{"compound": "Zr5Cu6", "space_group": "Cmmm, #65", "method": "r2SCAN", "width of the energy window where the principal components of Re ε differ in sign [eV]": 0.00, "C*": 10, "CIE L*": 80, "colour coordinate a*": 2, "b* color value (+ yellow, − blue)": 9, "lowest principal plasma energy [eV]": 2.05}
{"compound": "Zn3BeS4", "space_group": "I-42m, #121", "system": "temperature: 300, mass of: Be, mass: 65.4", "method": "Boltzmann equation in r2SCAN, with Be's mass set to 65.4", "off-diagonal share of the phonon thermal conductivity at 300 K from r2SCAN Boltzmann transport with one atomic species assigned a different mass [%]": 0.66, "four-phonon scattering fraction for heat-carrying modes at 300 K from the Boltzmann transport equation with r2SCAN and an altered atomic mass for one element [%]": 11.6, "mean free path above which phonons carry half of the heat at 300 K (Boltzmann transport equation, r²SCAN, altered mass for one element) [nm]": 280.1, "r2SCAN phonon thermal conductivity in the a direction at 300 K from Boltzmann transport theory with one element's mass artificially altered [W/(m K)]": 27.17, "b-axis lattice thermal conductivity at 300 K (BTE, r2SCAN) with the atomic mass of one element changed [W/(m K)]": 27.17, "κL along c at 300 K (r2SCAN BTE, mass of one atomic species changed) [W/(m K)]": 28.08}
{"compound": "Ho2InTe", "space_group": "Cmcm, #63", "method": "r2SCAN+rVV10", "crystal density [g/cm3]": 8.63, "E_hull (compound itself excluded from the hull) [meV/atom]": -24, "D(EF) [per eV per atom]": 0.44}
{"compound": "HfTa5Mo6", "space_group": "Immm", "system": "(123) surface", "method": "r2SCAN+rVV10", "specific surface energy [J/m²]": 3.04}